First-principles data

compound & space group & system & method & remark & result \\
\hline
(101) face of alpha-cristobalite SiO2 carrying 4.9 hydroxyls per square nanometre as single silanols & - & C atom (in C12H14Hf; bonded to H, 2 C and Hf; one of 8 alike) of the adsorbed product of the step O-Hf(MeCp)2(OMe)* + H → O-Hf(MeCp)2* + MeOH (earlier: Hf(MeCp)2Me(OMe) binds at O-H and loses Me as CH4), adsorbed at a surface density of 0.61 × 10¹⁴ per cm² & HSE06 ΔSCF on r2SCAN+rVV10 geometries & its lab check passed, but had no case like this; the product may have lower forms & core-level C 1s binding energy (from the vacuum level of the adsorbate-free surface, calibrated to one measured line) 289.70 eV \\
Ag at the fcc Rh Σ5 (210)[001] symmetric tilt GB & - & on a Rh site at a distance of 3.6 Å from the grain boundary plane, 1 solute atom per 0.81 nm² of boundary & DFT-r2SCAN & this method missed its lab check & segregation energy from a substitutional site in bulk Rh (negative if bound) -0.10 eV \\
elementary step NH3* + * → NH2* + H* on Pt(111) & - & - & harmonic transition-state theory on RPBE//rev-vdW-DF2 & - & log10 of the forward rate constant in s⁻¹ (200 °C) -0.6; log10 of the forward rate constant in s⁻¹ (300 °C) 1.7; log10 of the forward rate constant in s⁻¹ (400 °C) 3.3; log10 of the backward rate constant in s⁻¹ (300 °C, per site at unit coverages) 8.1; log10 of the reaction probability per collision from the gas (300 °C) -9.1 \\
Mo_i within the layer of freestanding monolayer MoS2 (2H phase) under a biaxial compressive strain of 2% & - & - & DFT-HSE06 & the same atoms are lower as another defect; not checked against measurements & formation energy when neutral (from bcc Mo) 5.17 eV; formation energy when neutral (Mo-rich) 5.17 eV; formation energy when neutral (S-rich) 8.05 eV \\
BaSi & Cmcm & r2SCAN structure, axes c < a < b & r2SCAN with spin–orbit coupling & - & product ρλ of resistivity and mean free path (constant mean free path, along a) 101 ×10⁻¹⁶ Ω m²; product ρλ of resistivity and mean free path (constant mean free path, along b) 148 ×10⁻¹⁶ Ω m²; product ρλ of resistivity and mean free path (constant mean free path, along c) 40.8 ×10⁻¹⁶ Ω m²; product ρλ of resistivity and mean free path (constant mean free path, from the conductivity's mean over directions) 73.0 ×10⁻¹⁶ Ω m² \\
amorphous InGaZnO4 of low density (5.53 g/cm³) & - & Zn atom (bonded to 4 O; 3.14 Å from the defect) at an O vacancy (charge 0; the missing O was bonded to 1 Ga and 2 Zn; nearest metals Ga at 1.4 Å, Zn at 1.8 Å, Ga at 2.9 Å, Zn at 3.1 Å and Ga at 3.8 Å) & DFT-r2SCAN & not checked against measurements; a learned potential made the glass; with the core hole its sign may differ & initial-state Zn 1s binding-energy shift (relative to its element's mean in the defect-free film) 0.26 eV; initial-state Zn 1s binding-energy shift (relative to the same atom without the defect) 0.53 eV \\
gas-phase reaction SeMe(NEt2) → SeMe + NEt2 & - & - & a collision-limit estimate on PBE0-D3(BJ) & not checked against measurements & log10 of an upper bound on the high-pressure rate constant in s⁻¹ (200 °C) -1.8; log10 of an upper bound on the high-pressure rate constant in s⁻¹ (300 °C) 1.9; log10 of an upper bound on the high-pressure rate constant in s⁻¹ (400 °C) 4.4 \\
bare (110)-oriented tungsten surface & - & F atom (bonded to 2 W of the surface) of reacted MoF6 (split into F4Mo (on W) and 2 × F (on W)), adsorbed at a surface density of 0.88 × 10¹⁴ per cm² & r2SCAN ΔSCF on r2SCAN+rVV10 geometries & not checked against measurements; other products may be lower & core-level F 1s binding-energy shift (relative to F bonded to Mo in gaseous MoF6, after adding the adsorbate-free surface's work function) -3.87 eV; initial-state part of the F 1s shift (relative to F bonded to Mo in gaseous MoF6, after adding the adsorbate-free surface's work function) -1.04 eV; final-state (screening) part of the F 1s shift (relative to F bonded to Mo in gaseous MoF6, after adding the adsorbate-free surface's work function) -2.83 eV \\
organosilicate glass (SiCOH) with two methyl groups to three Si (modelled as Si27C18O45H54) & - & one CO molecule & transition-state theory on r2SCAN on r2SCAN+rVV10 geometries & not checked against measurements; the glass is a bond-switching model; uncertain by an order of magnitude or more; a real film may be far more permeable; in some cells a lower path may be missing, or the top is approximate, as no saddle converged, or one of the path's saddles is unconfirmed, so the barrier may be too low & log10 of the permeability in mol/(m s Pa) (dilute gas, 25 °C, median over 5 cells) -21.2; log10 of the permeability in mol/(m s Pa) (dilute gas, 200 °C, median over 5 cells) -18.8; log10 of the permeability in mol/(m s Pa) (dilute gas, 400 °C, median over 5 cells) -17.5 \\
reaction Al(C2H5)2(Cp)* → Al(C2H5)2* + (Cp)* on Al/Ni-terminated NiAl(110) & - & - & optB88-vdW//rev-vdW-DF2 & the same calculation in rev-vdW-DF2 missed its lab check; no saddle was found on the path & energy of the proposed path's top above the adsorbed reactant 0.07 eV; energy of the proposed path's top relative to the gas-phase reactant -1.14 eV \\
gaseous GeCl4(NH3) & - & name: amminetetrachlorogermanium & ωB97X-D3(BJ) & - & zero-point energy 1.238 eV \\
Ir(111) with 1.0 Br per nm² on its terrace & - & etch step *Ir + *Br → IrBr(g) (the Ir is an adatom, and takes Br from the terrace), 1.02 nm² cell & rev-vdW-DF2//r2SCAN+rVV10 & not checked against measurements; its electronic state is in doubt & activation barrier 0.10 eV; reverse barrier (from the adsorbed products) 0.47 eV \\
wurtzite GaN with 37.5% Sc on the cation sublattice & - & cell relaxed to zero stress, single Ga30Sc18N48 SQS, lowest-energy polarization inversion path found with no imposed uniformity, 48 f.u. & DFT-r2SCAN & not checked against measurements & switching barrier 73.8 meV per formula unit \\
amorphous Ta2O5 with 4.7 OH/nm² & - & band of the O-H stretch of OH bonded to Ta (3 modes per cell), computational cell 1.3 nm² in area & r2SCAN+rVV10 & such values missed their lab check in r2SCAN+rVV10; one small patch, and a learned potential made the glass & harmonic wavenumber (intensity-weighted mean) 3833 cm-1; anharmonic wavenumber (Morse estimate) 3647 cm-1; harmonic wavenumber with D in place of H 2791 cm-1 \\
β-ZrF4(100) with one added ZrF4 unit & - & ligand transfer F* + SiCl2(CH3)2 → Cl* + SiFCl(CH3)2, which hands Cl to the added Zr atom (originally bonded to 6 F), 1.54 nm² cell & r2SCAN+rVV10 & not checked against measurements & adsorption energy before reaction (negative if bound) -0.68 eV; reaction energy (from the separated reactants to the separated products) -0.02 eV; reaction energy (from the separated reactants to the adsorbed products, before desorption) -0.93 eV; desorption energy of the gaseous product 0.91 eV; reaction energy (from the separated reactants to the separated products, in the surface's lowest form found) -0.20 eV \\
copper dialuminide (CuAl2) & I4/mcm & carbon trapped by the aluminum vacancy & PBEsol on rescaled r2SCAN geometries & not checked against measurements & log10 of the vacancies per host atom needed to trap half of the C (100 °C) -4.0; log10 of the vacancies per host atom needed to trap half of the C (400 °C) -2.6; log10 of the vacancies per host atom needed to trap half of the C (800 °C) -1.9 \\
HZO (HfZrO4) & P-1 & interstitial B, ordered phase of the alloy & DFT-HSE06 & a lower state may be missing; a charge may not be stable; the host's gap may be too narrow; this method missed its lab check & transition level above valence band (+1/0) 4.81 eV; transition level below conduction band (+1/0) 0.64 eV; transition level above valence band (0/-1) 4.86 eV; transition level below conduction band (0/-1) 0.59 eV \\
bare TiN(100) & - & bis(ethylbenzene)molybdenum adsorbed on a full inhibitor layer of acetic acid (bound by AcOH → C2H3O2* + ½ H2; 5.6 per nm²), less one molecule per cell,, 1.78 nm² cell & optB88-vdW//r2SCAN+rVV10 & not checked against measurements & molecular adsorption energy (negative if bound) -1.29 eV \\
the aqueous reaction HF + Ge(OH)2(SiH3)2 → GeF(OH)2(SiH3) + SiH4 & - & undissociated molecules at 1 mol/L in pure water, no explicit solvent & PBE0-D3(BJ)/SMD//B3LYP-D4 & checked against only a few measurements; the continuum hydrates HF too weakly & Gibbs energy of reaction at 25 °C -56.6 kJ/mol \\
gas-phase reaction SiFI3 → SiFI2 + I & - & - & r2SCAN-D4//PBE0-D3(BJ) & - & reaction enthalpy at 298 K 273.1 kJ/mol \\
gas-phase electron-impact dissociative ionization SiN + e⁻ → N⁺ + Si + 2e⁻ & - & parent molecule: silicon mononitride & PBE0-D3(BJ)//ωB97X-D3(BJ) & not checked against measurements & thermochemical threshold energy at 0 K 19.10 eV \\
non-crystalline In–Ga–Zn oxide with [In]:[Ga]:[Zn] = 1:1:2 & - & O atom (bonded to 2 In and 1 Zn at 2.00 to 2.05 Å), melt-quench model no. 5, without defects & HSE06 on r2SCAN geometries & such values missed their lab check; a learned potential made the glass; the sign means little, as η is near 1 & quadrupole coupling C_Q of ¹⁷O 2.80 MHz \\
Ru(0001), with a quarter layer of O in hcp hollows (2×2) & - & F atom (bonded to C; one of 6 alike) of intact adsorbed hexafluorobutadiene, coverage 0.99 per nm² & RPBE ΔSCF on r2SCAN+rVV10 geometries & its lab check passed, but had no case like this; at best metastable, as a reacted form is lower; a bond of the surface opens & core-level F 1s binding energy (from the Fermi level, calibrated to one measured line) 685.32 eV \\
zinc oxide (ZnO) & P6_3mc & slip by 1/3[-12-10] on the (10-10) plane, interlayer gap 1.89 Å at the cut, pre-stretched by 3% along the slip-plane normal, stress held constant and its work counted & PBEsol on r2SCAN geometries & not checked against measurements & unstable stacking fault energy (relaxed only along the normal) 1078 mJ/m² \\
CdF2(111) & - & reaction Cd(CH3)* + F* → Cd vacancy + CdF(CH3)(g) at a top Cd atom (originally bonded to 7 F), 1.50 nm² cell & ωB97M-V//r2SCAN+rVV10 & not checked against measurements; a state may be metastable & desorption energy of the etch product 3.03 eV \\
o-HfO2(100) on a-SiO2 & - & O atom (bonded to 1 Si at 1.64 Å and 2 Hf at 2.16 to 2.17 Å; 0.1 Å into the amorphous SiO2 from the interface) in a stack & r2SCAN ΔSCF on HSE06 geometries & atoms' shifts narrowly missed their lab check; one small model of the interface; includes this model's interface dipole & core-level O 1s binding-energy shift (relative to the mean line inside the orthorhombic HfO2) 0.49 eV \\
rutile germanium dioxide & P4_2/mnm & vacancy on the Ge sublattice, charge -2, spin 1, about Ci symmetry, nucleus: Ge with 6 O at 1.74 to 1.96 Å, 1.9 Å from the atom with the most spin, mean of 2 alike & DD-PBE0 on HSE06 geometries & - & quadrupole coupling eQVzz/h of ⁷³Ge 35.8 MHz; net spin on the atom (in its Voronoi cell) -0.007 electrons \\
free-standing HfO2 slab (parent phase: polar orthorhombic Pca21, orientation: (101), cation layers: 8) & - & polar c axis, 1 O adsorbed as peroxide per 36 Å² cell on each surface & one-shot HSE06 on r2SCAN+rVV10 orbitals and geometries & not checked against measurements; it may have no barrier to the lower form; only metastable; the k-mesh can miss a band edge & electron affinity (from the bulk band edge, polarization's positive face) 1.49 eV; electron affinity (from the bulk band edge, polarization's negative face) 3.64 eV \\
gas-phase dissociative ionization e⁻ + Ta(NtBu)(OH)2 → Ta(NtBu)(OH) + OH⁺ + 2 e⁻ & - & - & PBE0-D3(BJ)//ωB97X-D3(BJ) & not checked against measurements & thermochemical threshold energy at 0 K 18.39 eV \\
(010) surface of antipolar orthorhombic (Pbca) ZrO2 & - & long axis a, with water at a chemical potential of -1.5 eV from a free molecule's energy at 0 K, lowest termination found & r2SCAN+rVV10 & not checked against measurements & water coverage 3.9 H2O per nm² \\
reaction [Cu(NH2OH)(H2O)5]²⁺ ⇌ [Cu(NH2OH)(OH)(H2O)3]⁺ + H2O + H⁺ in aqueous solution & - & ligand, in any protonation state: hydroxylamine & PBE0-D3(BJ)/SMD//B3LYP-D4 with 12 explicit outer waters & the same calculation in ωB97M-V/SMD missed its lab check; the method's mean absolute error on like measurements is 2.2 log units & pKa at 25 °C 3.6 \\
β-gallium oxide & C2/m & Hg replacing Ga, 6-fold O-coordinated Ga site, mean distance 2.00 Å, total magnetic moment 2 μB for q = +1 and 1 μB for q = 0 & DFT-HSE06 & such energies were too low in their lab check & vertical emission energy if radiative (electron capture at charge +1) 2.22 eV; vertical photoionization energy (electron release from charge 0) 3.88 eV \\